Calculated properties

crystal & theory & remark & result \\
\hline
single-layer WS$_2$/TaSe$_2$ & r²SCAN+rVV10 with HSE06 band edges & this method failed a lab check: a barrier's change between two contacts, against spectra & electron barrier 1.67 eV; hole barrier 0.400 eV \\
cubic RuAl(110)/TiO$_2$(101) (I4$_1$/amd) & r²SCAN+rVV10 with HSE06 band edges & this method failed a lab check: a barrier's change between two metals on one substrate & electron barrier 0.235 eV; hole barrier 3.36 eV \\
Na(110)/La$_2$SiO$_5$($\bar{1}$01) interface & r²SCAN+rVV10 with HSE06 band edges & - & electron barrier 1.52 eV \\
bct In(101)/cubic ZnFe$_2$O$_4$(111) & r²SCAN+rVV10 with HSE06 band edges & this method failed a lab check: a barrier's change between two metals on one substrate & electron barrier 0.868 eV; hole barrier 2.02 eV \\
fcc Cu(111)/cubic SrS(100) & r²SCAN+rVV10 with HSE06 band edges & this method failed a lab check: a barrier's change between two metals on one substrate & electron barrier 0.925 eV; hole barrier 2.49 eV \\
Ta/CdSe(0001) stack & r²SCAN with HSE06 band edges & this method failed a lab check: a barrier's change between two contacts on one III–V crystal; this method failed a lab check: a barrier's change between two nitrides or other such compounds on Si or Ge & electron barrier -0.459 eV; hole barrier 1.87 eV \\
IrGe on Si(110) & r²SCAN with HSE06 band edges & - & electron barrier 0.628 eV; hole barrier 0.491 eV \\
tetragonal NbPd$_3$(001)/cubic NaCl(100) & r²SCAN+rVV10 with HSE06 band edges & this method failed a lab check: a barrier's change between two metals on one substrate & electron barrier 1.41 eV; hole barrier 5.27 eV \\